{"compound": "Au7Gd3Sn3", "space_group": "No. 176", "method": "DFT-r2SCAN", "elastic stiffness constant C11 [GPa]": 131, "elastic stiffness constant C12 [GPa]": 99.2, "elastic stiffness constant C13 [GPa]": 64.8, "elastic stiffness constant C33 [GPa]": 126, "elastic stiffness constant C44 [GPa]": 29.0}